First-principles data

r2SCAN meta-GGA gives a Ga atom (bonded to 6 O; to 5 O without the defect; 3.49 Å from the defect) at an O vacancy holding one H (charge -1; as H on metal; the missing O was bonded to 3 In and 1 Zn; nearest metals Zn at 1.5 Å, Zn at 1.7 Å, Zn at 1.8 Å, Zn at 2.4 Å and Zn at 3.2 Å) in amorphous InGaZnO4 (remark: such values missed their lab check; a learned potential made the glass; metals trap two of the electrons, and in HSE06 such forms are almost never as stable as charge +1; includes a lasting rearrangement of the glass) a ⁷¹Ga QCC (C_Q) of 14.5 MHz and an electric field gradient asymmetry parameter of 0.81.